{"compound": "Rb2Se2", "space_group": "P-62m, hexagonal", "system": "S_{Se} defect, atomic position 2e: 0, 0, 0.3", "method": "r2SCAN+rVV10 with HSE06 band edges", "transition level ε(0/−2) measured from the VBM [eV]": 1.84, "transition level ε(0/−2) measured down from the CBM [eV]": 0.04}
{"compound": "Ba2CaPd3O6", "space_group": "Fmmm, orthorhombic", "system": "La_{Ca} defect", "method": "HSE06", "transition level ε(+1/0) measured from the VBM [eV]": 1.88, "transition level ε(+1/0) measured down from the CBM [eV]": 1.18}
{"compound": "monoclinic HfO2", "space_group": "P21/c", "system": "C on O's site next to N on O's site", "method": "r2SCAN", "remark": "the host may rearrange around C_O–N_O(+5); a level of C_O–N_O may be missing", "transition level ε(+5/+3) measured from the VBM [eV]": 1.23}
{"compound": "Ca3Al2As4", "space_group": "C2/c", "system": "C on As's site, site 8f at 0.15 0.09 0.94", "method": "HSE06", "transition level ε(0/−1) measured from the VBM [eV]": 0.01, "transition level ε(0/−1) measured down from the CBM [eV]": 1.72}